Simulation summary

| Compound | Space group | System | Theory | Remark | Average outward movement of the atoms coordinating the defect site [Å] |
|---|---|---|---|---|---|
| Sn2Si4C3Ge3 | P1 | neutral Si-on-Sn antisite (next to 1 C), 24-atom cell | DFT-r2SCAN | doubtful: the result may have an error that comes from the set-up or the analysis | -0.241 |